{"compound": "a-InGaO (In:Ga = 1:1)", "system": "O atom (neighbours Ga at 1.92 Å (which has 5 O), In at 2.15 Å (6 O), In at 2.22 Å (6 O), In at 2.28 Å (6 O)), defect-free, quenched sample 1, 1 eV broadening, energy scale calibrated to ZnO's measured peak", "method": "r²SCAN with half a core hole", "remark": "such values missed their lab check; a learned potential made the glass", "leading-edge position of the O K-edge XAS at σ_abs = 0.25 Mb [eV]": 531.62, "intensity-weighted mean energy of the O K-edge absorption (528–548 eV) [eV]": 538.82, "O K-edge XAS peak position (1st of 3 peaks) [eV]": 533.4, "O K-edge photoabsorption peak location (no. 2 of 3) [eV]": 536.0, "position of the 3rd of 3 oxygen K-edge X-ray absorption peaks [eV]": 539.5}
{"compound": "a-InGaZnO4", "system": "O atom (neighbours Ga at 1.85 Å (which has 4 O), Zn at 1.89 Å (3 O), Zn at 1.98 Å (4 O); 3.93 Å from the defect) at an O vacancy (charge +2; the missing O was bonded to 2 Ga and 1 Zn; nearest metals Zn at 1.8 Å, Ga at 2.2 Å, Ga at 2.3 Å, Zn at 2.9 Å and Zn at 3.4 Å), 1 eV broadening, energy scale calibrated to ZnO's measured peak", "method": "LAK with a full core hole on r²SCAN geometries", "remark": "such values missed their lab check; a learned potential made the glass", "leading-edge position of the O K-edge XAS at σ_abs = 0.25 Mb [eV]": 531.90, "intensity-weighted mean energy of the O K-edge absorption (528–548 eV) [eV]": 538.38, "O K-edge XAS peak position (1st of 3 peaks) [eV]": 532.9, "O K-edge photoabsorption peak location (no. 2 of 3) [eV]": 535.7, "position of the 3rd of 3 oxygen K-edge X-ray absorption peaks [eV]": 541.2}
{"compound": "a-InGaO (In:Ga = 3:1)", "system": "O atom (neighbours In at 2.07 Å (which has 6 O), In at 2.07 Å (5 O), In at 2.11 Å (6 O)), defect-free, quenched sample 4, 1 eV broadening, energy scale calibrated to ZnO's measured peak", "method": "LAK with a full core hole on r²SCAN geometries", "remark": "such values missed their lab check; a learned potential made the glass", "leading-edge position of the O K-edge XAS at σ_abs = 0.25 Mb [eV]": 531.55, "intensity-weighted mean energy of the O K-edge absorption (528–548 eV) [eV]": 538.24, "O K-edge XAS peak position (1st of 2 peaks) [eV]": 533.5, "O K-edge photoabsorption peak location (no. 2 of 2) [eV]": 538.4}
{"compound": "amorphous indium gallium zinc oxide with an atomic ratio of In:Ga:Zn = 1:1:2", "system": "O atom (neighbours Zn at 1.94 Å (which has 4 O), Zn at 2.02 Å (4 O), Zn at 2.05 Å (4 O), In at 2.14 Å (6 O)), defect-free, quenched sample 4, 1 eV broadening, energy scale calibrated to ZnO's measured peak", "method": "r²SCAN with half a core hole", "remark": "such values missed their lab check; a learned potential made the glass", "leading-edge position of the O K-edge XAS at σ_abs = 0.25 Mb [eV]": 532.15, "intensity-weighted mean energy of the O K-edge absorption (528–548 eV) [eV]": 538.70, "O K-edge XAS peak position (1st of 3 peaks) [eV]": 534.5, "O K-edge photoabsorption peak location (no. 2 of 3) [eV]": 538.9, "position of the 3rd of 3 oxygen K-edge X-ray absorption peaks [eV]": 541.6}
{"compound": "a-InZnO (In:Zn = 1:1)", "system": "O atom (neighbours Zn at 1.91 Å (which has 4 O), In at 2.15 Å (5 O), In at 2.19 Å (6 O), In at 2.20 Å (6 O)), defect-free, quenched sample 3, 1 eV broadening, energy scale calibrated to ZnO's measured peak", "method": "LAK with a full core hole on r²SCAN geometries", "remark": "such values missed their lab check; a learned potential made the glass", "leading-edge position of the O K-edge XAS at σ_abs = 0.25 Mb [eV]": 531.87, "intensity-weighted mean energy of the O K-edge absorption (528–548 eV) [eV]": 538.32, "O K-edge XAS peak position (1st of 2 peaks) [eV]": 533.4, "O K-edge photoabsorption peak location (no. 2 of 2) [eV]": 539.6}
{"compound": "amorphous indium gallium zinc oxide with an atomic ratio of In:Ga:Zn = 2:1:2", "system": "O atom (of a hydroxyl; neighbours Zn at 1.92 Å (which has 4 O), In at 2.18 Å (5 O); H at 0.990 Å; 0.99 Å from the defect) at interstitial H (charge +1; as a hydroxyl; nearest metals Zn at 2.4 Å, In at 2.5 Å, Ga at 2.5 Å, Ga at 2.5 Å and Zn at 2.6 Å), 1 eV broadening, energy scale calibrated to ZnO's measured peak", "method": "r²SCAN with half a core hole", "remark": "such values missed their lab check; a learned potential made the glass", "leading-edge position of the O K-edge XAS at σ_abs = 0.25 Mb [eV]": 533.78, "intensity-weighted mean energy of the O K-edge absorption (528–548 eV) [eV]": 539.84, "position of the only O K-edge absorption peak [eV]": 539.2}
{"compound": "a-In2O3", "system": "O atom (neighbours In at 2.08 Å (which has 5 O), In at 2.28 Å (6 O), In at 2.32 Å (6 O), In at 2.52 Å (6 O)), defect-free, quenched sample 2, 1 eV broadening, energy scale calibrated to ZnO's measured peak", "method": "r²SCAN with half a core hole", "remark": "such values missed their lab check; a learned potential made the glass", "leading-edge position of the O K-edge XAS at σ_abs = 0.25 Mb [eV]": 530.81, "intensity-weighted mean energy of the O K-edge absorption (528–548 eV) [eV]": 537.75, "O K-edge XAS peak position (1st of 4 peaks) [eV]": 532.6, "O K-edge photoabsorption peak location (no. 2 of 4) [eV]": 534.4, "position of the 3rd of 4 oxygen K-edge X-ray absorption peaks [eV]": 536.7, "energy position of peak 4 of 4 in the O K-edge X-ray absorption near-edge structure [eV]": 546.9}
{"compound": "amorphous indium gallium zinc oxide with an atomic ratio of In:Ga:Zn = 4:1:1", "system": "O atom (neighbours Zn at 1.99 Å (which has 4 O), Ga at 2.10 Å (6 O), In at 2.16 Å (6 O), In at 2.23 Å (5 O)), defect-free, quenched sample 4, 1 eV broadening, energy scale calibrated to ZnO's measured peak", "method": "r²SCAN with half a core hole", "remark": "such values missed their lab check; a learned potential made the glass", "leading-edge position of the O K-edge XAS at σ_abs = 0.25 Mb [eV]": 531.60, "intensity-weighted mean energy of the O K-edge absorption (528–548 eV) [eV]": 538.37, "O K-edge XAS peak position (1st of 2 peaks) [eV]": 534.8, "O K-edge photoabsorption peak location (no. 2 of 2) [eV]": 539.8}
{"compound": "amorphous indium gallium zinc oxide with an atomic ratio of In:Ga:Zn = 1:2:1", "system": "O atom (neighbours Ga at 1.91 Å (which has 5 O), Ga at 1.94 Å (4 O), Zn at 2.04 Å (4 O), In at 2.14 Å (6 O)), defect-free, quenched sample 4, 1 eV broadening, energy scale calibrated to ZnO's measured peak", "method": "r²SCAN with half a core hole", "remark": "such values missed their lab check; a learned potential made the glass", "leading-edge position of the O K-edge XAS at σ_abs = 0.25 Mb [eV]": 533.06, "intensity-weighted mean energy of the O K-edge absorption (528–548 eV) [eV]": 539.19, "O K-edge XAS peak position (1st of 3 peaks) [eV]": 535.3, "O K-edge photoabsorption peak location (no. 2 of 3) [eV]": 542.6, "position of the 3rd of 3 oxygen K-edge X-ray absorption peaks [eV]": 546.0}
{"compound": "amorphous indium gallium zinc oxide with an atomic ratio of In:Ga:Zn = 4:2:3", "system": "O atom (of a hydroxyl; neighbours Zn at 2.09 Å (which has 5 O), In at 2.18 Å (6 O), In at 2.34 Å (6 O); H at 0.994 Å; 0.99 Å from the defect) at interstitial H (charge +1; as a hydroxyl; nearest metals Zn at 2.3 Å, In at 2.6 Å, In at 2.6 Å, Zn at 2.6 Å and In at 3.0 Å), 1 eV broadening, energy scale calibrated to ZnO's measured peak", "method": "LAK with a full core hole on r²SCAN geometries", "remark": "such values missed their lab check; a learned potential made the glass; the structure isn't a minimum in HSE06; includes a lasting rearrangement of the glass", "leading-edge position of the O K-edge XAS at σ_abs = 0.25 Mb [eV]": 533.42, "intensity-weighted mean energy of the O K-edge absorption (528–548 eV) [eV]": 539.31, "O K-edge XAS peak position (1st of 2 peaks) [eV]": 535.6, "O K-edge photoabsorption peak location (no. 2 of 2) [eV]": 538.9}
{"compound": "a-InZnO (In:Zn = 1:3)", "system": "O atom (of a hydroxyl; neighbours Zn at 1.97 Å (which has 4 O), Zn at 2.07 Å (4 O), Zn at 2.15 Å (4 O); H at 1.006 Å; 1.01 Å from the defect) at interstitial H (charge +1; as a hydroxyl; nearest metals Zn at 2.4 Å, Zn at 2.5 Å, Zn at 2.6 Å, In at 2.7 Å and Zn at 2.8 Å), 1 eV broadening, energy scale calibrated to ZnO's measured peak", "method": "r²SCAN with half a core hole", "remark": "such values missed their lab check; a learned potential made the glass; includes a lasting rearrangement of the glass", "leading-edge position of the O K-edge XAS at σ_abs = 0.25 Mb [eV]": 533.41, "intensity-weighted mean energy of the O K-edge absorption (528–548 eV) [eV]": 539.98, "position of the only O K-edge absorption peak [eV]": 539.8}
{"compound": "amorphous In-Ga-Zn oxide (In:Ga:Zn = 2:1:1)", "system": "O atom (neighbours Ga at 1.87 Å (which has 5 O), Ga at 1.89 Å (4 O), In at 2.12 Å (5 O)), defect-free, quenched sample 2, 1 eV broadening, energy scale calibrated to ZnO's measured peak", "method": "LAK with a full core hole on r²SCAN geometries", "remark": "such values missed their lab check; a learned potential made the glass", "leading-edge position of the O K-edge XAS at σ_abs = 0.25 Mb [eV]": 532.64, "intensity-weighted mean energy of the O K-edge absorption (528–548 eV) [eV]": 538.47, "position of the only O K-edge absorption peak [eV]": 534.9}